r²SCAN+U+rVV10 predicts that the sodium indium vanadium chloride NaIn₂VCl₆ in Pnnm has an electric field gradient V_zz at Na of 0.055 ×10²¹ V/m², an asymmetry parameter η of the Na EFG tensor of 0.90, a size of the Na NMR quadrupolar coupling C_Q of 0.139 MHz, a highest pure quadrupole resonance frequency of sodium of 0.078 MHz, an electric field gradient V_zz at In of -1.40 ×10²¹ V/m² and an asymmetry parameter η of the In EFG tensor of 0.43.

DFT (r2SCAN) gives AgPdP₂O₇ in C2 a band-gap shift per unit pressure of -0.3 meV/GPa, a computed ∂E_g/∂(ln V) of 0.03 eV, a computed logarithmic volume derivative of the minimum direct bandgap of -0.23 eV, a volume scaling exponent of the magnetic moment of 0.64 and a bulk modulus of 111 GPa.

DFT (r2SCAN) predicts that LiCmMo₂O₈ in I-4 has a number of electrons in occupied 6d states per curium atom of 1.1, a centre of the filled Cm 6d band with respect to the valence band maximum of -3.61 eV, a number of electrons in occupied 5f states per curium atom of 7.1, a centre of the filled Cm 5f band with respect to the valence band maximum of -0.57 eV, a 4d-projected electron count per Mo site in the occupied bands of 3.4 and an occupied Mo 4d band center relative to the valence band maximum of -4.42 eV.

DFT (r2SCAN) gives URhGeO in P4/nmm a Fermi-level DOS including spin-orbit effects of 0.61 per eV per atom.

DFT (r2SCAN) predicts that the thulium vanadium oxide TmVO₄ in I4₁/amd has a m_e* (DOS) of 1.2 m_e, an electron effective density of states (Nc) at 300 K of 3.4e+19 per cm³, an E_CB2 − E_CB1 of 0.56 eV, a hole effective mass m_p* of 4.1 m_e, a hole DOS effective mass of 5.9 m_e and a N_v at 300 K of 3.6e+20 per cm³.

DFT (r2SCAN) predicts that Sr₂B₅O₉(OH) in P2₁/c has a computed energy band gap of 5.42 eV.

DFT (r2SCAN) gives the cobalt aluminum germanide Co₅Al₄Ge in P4/mmm an atomic volume of 11.5 Å^3/atom.

hybrid DFT (HSE06) gives BaSeO₄ in I4₁/a a computed energy band gap of 5.98 eV.